Within r2SCAN+U, VHfF<sub>6</sub> in Fm-3m (remark: not an altermagnet) is found to have a current spin polarization P (maximized over direction) of 0.00 %, a maximal altermagnetic spin-splitting energy of 0.00 eV and an average altermagnetic (AM) splitting of opposite-spin bands of 0.000 eV.
Within r2SCAN+U, MgCu<sub>5</sub>O<sub>8</sub> in I-4m2 (remark: not an altermagnet) is found to have a current spin polarization P (maximized over direction) of 0.00 %, a maximal altermagnetic spin-splitting energy of 0.00 eV and an average altermagnetic (AM) splitting of opposite-spin bands of 0.000 eV.
alpha-V<sub>2</sub>Sr<sub>2</sub>O<sub>7</sub> in P-1 was studied in r2SCAN+U (remark: not an altermagnet), where its current spin polarization P (maximized over direction) equals 0.00 %, its maximal altermagnetic spin-splitting energy equals 0.00 eV and its average altermagnetic (AM) splitting of opposite-spin bands equals 0.000 eV.
Within r²SCAN, Mn<sub>23</sub>Ho<sub>6</sub> in Fm-3m (remark: not an altermagnet) is found to have a current spin polarization P (maximized over direction) of 0.00 %, a maximal altermagnetic spin-splitting energy of 0.00 eV and an average altermagnetic (AM) splitting of opposite-spin bands of 0.000 eV.